formula  case  method  remark  average energy of the spin-minority Mo d-derived level within the conduction band, referenced to the valence-band maximum [eV]  minority-spin Mo d resonant band minimum in the conduction band relative to the VBM [eV]  E_top of the minority-spin Mo d conduction-band level − E_VBM [eV]  electron filling of the minority-spin molybdenum d level within the conduction band [%]  fraction on the molybdenum atom of the minority-spin Mo d level in the conduction band [%]
α-phase Ga₂O₃ (space group R-3c) with 6.25% of the Ga atoms replaced by Mo (2.6×10²¹ cm⁻³)  neutral dopants in a periodic supercell, undoped r2SCAN lattice parameters, without SOC  r2SCAN  not checked against measurements  5.70  5.47  6.00  0.0  76
In-site-doped In₂O₃ (Ia-3) with [Mo]/([Mo] + [In]) = 3.12% (9.5×10²⁰ cm⁻³)  r2SCAN cell dimensions of the dopant-free crystal, periodic neutral dopants on 6-coordinate sites with O ligands, local point group -3, spin-orbit effects excluded  TASK on r2SCAN geometries  not checked against measurements; another form is close in energy, and other methods may prefer it  6.23  5.98  6.57  0.0  54